Compound, Symmetry, Case, Method, Remark, Result, experimental value
purple plague (Al2Au), Fm-3m, "point defect Ta_Al, 1 in every 32 substituted", GGA-PBEsol, doubtful, density of states within about 0.4 eV of the Fermi level 0.339 states/eV per atom, -
VSe2, -, "neutral V-on-Se antisite in a sheet, 36-atom cell, V-rich", DFT-LDA, doubtful: it includes the strain energy of another functional's geometry, defect formation energy 2.00 eV, -
Pd4Mn, I4/m, -, DFT-LDA, not the ground state, density of states within about 0.2 eV of the Fermi level 1.165 states/eV per atom; spin polarisation near the Fermi level 24.11 %; largest spin moment on one atom 3.754 μB, -
Y4Co2NiGa, Pmm2, -, PBEsol+DMFT, -, largest lasting moment of a d shell in the paramagnet 0.206 μB; largest instantaneous moment of a d shell 1.453 μB; mass enhancement of the quasiparticles 1.218, -
WNbO4 (110) surface, I4_1md, 9.8 Å slab, v2-sregTM, -, density of states within about 0.2 eV of the Fermi level 0.302 states/eV per atom, -
MoB, -, "(100)-cut slab, thickness: approx. 8 Å", optB86b-vdW, -, density of states within about 0.2 eV of the Fermi level 0.642 states/eV per atom, -
Mo3V, Fm-3m, "point defect Nb_V, 1 in every 8 substituted", HISS, -, density of states within about 0.4 eV of the Fermi level 0.388 states/eV per atom, -
Ca4BaTe3Se2, Cm, -, AK13, -, hole mass (harmonic mean over directions) 0.583 m_e, -
Y4ScAs5, I4/m, "Ti substituting for Sc, 1 in 4", r²SCAN, -, density of states within about 0.4 eV of the Fermi level 0.153 states/eV per atom, -
hexagonal GaInO3, -, "point defect B_Ga, 1 in every 6 substituted", evGW@r2SCAN, -, theoretical gap between filled and empty levels 3.174 eV, -
β-SeO2, -, "vanadium incorporated on the Se sublattice (site 2 of 2), 1 in every 8 substituted", HSE, -, theoretical widest gap near the Fermi level 3.801 eV; theoretical gap between filled and empty levels 3.801 eV; net spin moment of the cell 1 μB; largest spin moment on one atom 1.060 μB, -
6H-ZnS, -, -, DSH, -, theoretical widest gap near the Fermi level 3.954 eV; theoretical gap between filled and empty levels 3.954 eV, band gap 3.84 eV (6H)
cuprite (Cu2O), -, "(311) slab, 3.8 Å slab", GGA-PBEsol, -, surface energy 0.87 J/m2, -
Sn5AgSb4 (100) surface, I4/mmm, 6.0 Å slab, r²SCAN, -, density of states within about 0.2 eV of the Fermi level 0.342 states/eV per atom, -
zircon-type LuVO4, I41/amd, "Zn substituting for V, 1 in 6", HSE, doubtful: it includes the strain energy of another functional's geometry, substitution energy 11.65 eV, -
Sc4Y5Mg, P4/mmm, -, SG4, doubtful: it includes the strain energy of another functional's geometry, energy of formation 0.03 eV/atom, -